DFT results

When the band of the scissor of CH2 bonded to C and Si (one mode per cell) at the reacting site after the step O-H* + Si(nPr)Cl3 → O-Si(nPr)Cl2* + HCl on α-cristobalite SiO2(101) with 4.9 single silanols per nm² (1.6 nm² cell) is calculated with rev-vdW-DF2 (remark: not checked against measurements; the product may have lower forms), the IR intensity per cell with the field normal to the surface is 2.8 km/mol.
We ran HSE06 on r2SCAN geometries on an O atom (bonded to 1 In and 2 Ga; 2.24 Å from the defect) at an O vacancy (charge 0; the missing O was bonded to 1 In, 2 Ga and 1 Zn; nearest metals In at 1.2 Å, Ga at 1.7 Å, Ga at 2.3 Å, Zn at 2.6 Å and In at 3.6 Å) in InGaZnO4 quenched into the amorphous state at 270 K ps⁻¹ (remark: such values missed their lab check; a learned potential made the glass) and found that its ¹⁷O quadrupolar coupling constant C_Q is 5.45 MHz.